DFT results

Q: What does r2SCAN + spin-orbit coupling give for hole transport in tetragonal La2GeMoO8 [I-4] (remark: The holes are so heavy that they may hop rather than move in bands, which the calculation assumes)?
A: The thermoelectric power (TEP) at 900 K with doping of 1e+18 per cubic centimetre is 866 uV/K, the thermoelectric power (TEP) at 900 K with doping of 1e+19 per cubic centimetre is 668 uV/K, the thermoelectric power (TEP) at 900 K with doping of 1e+20 per cubic centimetre is 470 uV/K and the thermoelectric power (TEP) at 900 K with doping of 1e+21 per cubic centimetre is 271 uV/K.

Task: estimate the r2SCAN + spin-orbit coupling result for electron transport in monoclinic AgTiO(AsO4) [C2/c].
Answer: thermoelectric power (TEP) at 900 K with doping of 1e+18 per cubic centimetre -761 uV/K, thermoelectric power (TEP) at 900 K with doping of 1e+19 per cubic centimetre -563 uV/K, thermoelectric power (TEP) at 900 K with doping of 1e+20 per cubic centimetre -367 uV/K and thermoelectric power (TEP) at 900 K with doping of 1e+21 per cubic centimetre -185 uV/K

Q: What does r2SCAN + spin-orbit coupling give for hole transport in monoclinic Na2SrMg(PO4)2 [C2/c] (remark: The holes are so heavy that they may hop rather than move in bands, which the calculation assumes)?
A: The thermoelectric power (TEP) at 900 K with doping of 1e+18 per cubic centimetre is 868 uV/K, the thermoelectric power (TEP) at 900 K with doping of 1e+19 per cubic centimetre is 669 uV/K, the thermoelectric power (TEP) at 900 K with doping of 1e+20 per cubic centimetre is 471 uV/K and the thermoelectric power (TEP) at 900 K with doping of 1e+21 per cubic centimetre is 274 uV/K.

Q: What does HSE06 + spin-orbit coupling give for holes in Ba2Sr2P2O [I4/mmm]?
A: The thermoelectric power (TEP) at 900 K with doping of 1e+18 per cubic centimetre is 646 uV/K, the thermoelectric power (TEP) at 900 K with doping of 1e+19 per cubic centimetre is 453 uV/K, the thermoelectric power (TEP) at 900 K with doping of 1e+20 per cubic centimetre is 269 uV/K and the thermoelectric power (TEP) at 900 K with doping of 1e+21 per cubic centimetre is 140 uV/K.